DFT (PBEsol) run on La2Al2I in P63/mmc finished: enthalpy of formation = -0.87 eV atom⁻¹
PBE+D3 run on Al2Cu in P-3m1, neutral H interstitial defect (H_{i}), +2% equibiaxial strain in (0001) ∥ cubic {111}, supercell size: 27 atoms finished: density of states N(E) averaged over approximately E_F ± 0.4 eV = 0.271 states/eV per atom
PBEsol0 run on ordered In0.5Al0.5Sb0.5As0.5 in P3m1, (11-20) facet, 10.9 Å thick film finished: EA = 3.73 eV
RPBE run on ordered Sn0.5Si0.5 in I-4m2, (100) facet, 8.0 Å thick film finished: density of states N(E) averaged over approximately E_F ± 0.2 eV = 0.429 states/eV per atom
r2SCAN+D3(BJ) run on Hf2TiSe6 in C2/m finished: cell volume per atom = 24.1 A^3/atom
r2SCAN+D3(BJ) run on 3R-molybdenum diselenide, nanosheet, 2L finished: cleavage energy = 0.45 J/m²
SevenNet-l3i5 (machine-learned potential) run on Cd2HgS3 in Imm2, In substituting for Cd, under -0.75% of biaxial strain in the (001) plane, 1 in 10 finished: substitution energy = 0.08 eV
PBE+D3 run on InGaNAs in P3m1, (11-20) facet, 7.4 Å thick film (remark: doubtful: it includes the strain energy of another functional's geometry) finished: specific surface energy = 0.08 J/m²
r2SCAN+D3(BJ) run on NbMoReS6, neutral S monovacancy (V_{S}) (next to 2 Mo and 1 Nb) in a sheet, 27-atom simulation cell finished: EA = 4.85 eV
DFT (PBE) run on rocksalt hafnium nitride in Fm-3m, (110) facet, 6.4 Å thick film (remark: doubtful) finished: density of states N(E) averaged over approximately E_F ± 0.2 eV = 0.392 states/eV per atom
DFT (PBE) run on silver arsenate in P-43n (remark: doubtful) finished: density of states N(E) averaged over approximately E_F ± 0.4 eV = 0.089 states/eV per atom
DFT (PBE) run on NbC, (0001) film, about 9 Å thick finished: density of states N(E) averaged over approximately E_F ± 0.2 eV = 0.413 states/eV per atom